Computed values

crystal, case, method, remark, harmonic wavenumber [cm-1]
"hydroxylated α-cristobalite SiO₂(101) (single silanols, 4.9 OH/nm²)", "band of the Mo-C stretch of CH2 bonded to C and Mo (one mode per cell) at the reacting site after the step O-MoCl4* + BEt3 → O-MoEtCl3* + BEt2Cl (earlier: MoCl5 binds at O-H and loses Cl as HCl), cell covering 1.6 square nanometres", rev-vdW-DF2, such values missed their lab check in r2SCAN+rVV10; the product may have lower forms, 501